First-principles data

We ran r2SCAN+rVV10 on Ag substituting for Ga in rhombohedral LaGaO3 [R-3c] (1 in 8) and found that its net spin magnetisation per cell is 2 μ_B and its largest atomic spin magnetic moment is 0.792 μ_B. When CoHfSi₂Zr [I4̄m2] is calculated with DFT-PBEsol, the K_0 is 149 GPa. When Sc2S [P63/mmc] is calculated with DFT-HSE06 (remark: doubtful: it includes the strain energy of another functional's geometry), the formation energy from the elements is -1.29 eV atom⁻¹. When MgPt₂Sc₃ [Pmc2₁] is calculated with DFT-r2SCAN, the length of lattice vector a is 4.420 Å, the length of lattice vector b is 8.147 Å and the c is 6.670 Å. We ran mBEEF on the AgScTe₂ (001) surface [P4̄2₁m] (13.7 Å thin film) and found that its electron affinity χ is 4.29 eV. We ran PET-OMAD-S (machine-learned potential) on Al₅GaIn₂P₆Sb₂ [Pm] and found that its cell volume per atom is 23.5 Å3/atom. When the (110) surface of Pt5Au [P4/mmm] (5.9 Å film) is calculated with DFT-HSE06 (remark: doubtful: it includes the strain energy of another functional's geometry), the E_surf is 1.85 J/m². We ran DFT-HSE06 on a neutral vacant Sc site in In₂S₄Sc [Imma] (pure-element reservoirs, 28-atom supercell) (remark: doubtful: it includes the strain energy of another functional's geometry) and found that its formation energy E_f is 2.95 eV.